[r²SCAN+rVV10] Al2O3(1-102) (α phase, clean surface), surface Al atom (bonded to 5 O, and to N of the adsorbate; 0.2 Å below the adsorbate-free surface's top heavy atom) beside intact adsorbed pyridine, coverage 0.82 per nm²: shortest bond length Al-O = 1.79 Å, longest bond length Al-O = 2.05 Å, bond length Al-N (to the adsorbate) = 2.00 Å